TiVC2 [#166] / PBEsol with the coupling to phonons / Sommerfeld coefficient 5.30 mJ/(mol K²)
NaAl2Se3I [#8] / r²SCAN+rVV10 / computed bandgap energy 2.60 eV
sodium tellurate(VI) [#13] / HSE06 hybrid DFT / computed smallest direct gap 3.85 eV
elpasolite K2NaScF6 / r²SCAN+rVV10 (remark: without LO-TO splitting) / ω_max(Γ) 550 1/cm
PbLaAgCl6 [P3] / r²SCAN+rVV10 / static dielectric constant ε_0 17.6
Ti2Re [#164] / linear response in PBEsol / λ_ep 0.41
ZrPtGa [#216] / r2SCAN meta-GGA / atomic volume 19.9 Å3/atom
BaAu2GeSe4 [#23] / DFT (PBE) / m*_e along the lightest axis 0.45 m_0 / electron effective mass in the heaviest direction 0.64 m_0 / electron DOS mass 0.52 m_0 / vertical energy gap from the conduction band edge to the next band up 1.60 eV / minimum energy separation to the next conduction band for states near the CBM 1.42 eV / hole effective mass in the lightest direction 0.33 m_0
Ac2GaRhO6 [#148], temperature: 300 / r2SCAN meta-GGA / r2SCAN-BTE phonon thermal conductivity at 300 K, maximised over all directions 2.59 W m⁻¹ K⁻¹ / lowest directional κ_L at 300 K (r2SCAN, phonon BTE) 2.05 W m⁻¹ K⁻¹ / lattice thermal conductivity anisotropy ratio κ_max/κ_min at 300 K (BTE, r2SCAN) 1.27 / isotopically pure average lattice thermal conductivity at 300 K (r2SCAN, BTE) 2.23 W m⁻¹ K⁻¹ / mean fractional phonon linewidth ⟨Γ/ω⟩ at T = 300 K from r²SCAN 4.6 % / off-diagonal fraction κ_OD/κ_L at 300 K (BTE, r2SCAN) 23 %
CaZr3P4 [R-3m] / DFT (PBEsol) / logarithmic average phonon frequency ω_log 20.0 meV / London penetration depth λ_L in the clean limit 69 nm / clean-limit coherence length 1306 nm / λ × mean-squared phonon energy 247 meV²
KAgBr4 [#140] / r²SCAN+rVV10 / atomic volume 32.1 Å3/atom
NaAlGeO4 [#82] / HSE06 hybrid DFT / computed bandgap energy 5.98 eV
Mn2PbAs2 [P-3m1] / r²SCAN+rVV10 / electron DOS mass 1.40 m_0 / m*_e along the lightest axis 0.23 m_0 / electron effective mass in the heaviest direction 0.95 m_0 / vertical energy gap from the conduction band edge to the next band up 0.74 eV / DOS effective mass m_d* for holes 2.25 m_0 / hole effective mass in the lightest direction 0.49 m_0
RbReO2Cl4 [#1] / HSE06 hybrid DFT / computed bandgap energy 2.43 eV
NaVO2F2 [#4] / r²SCAN, of the electrons alone, at long wavelengths / refraction index 1.785 / optical birefringence 0.524
MgTa2O3N2 [#12] / r2SCAN meta-GGA / atomic volume 11.9 Å3/atom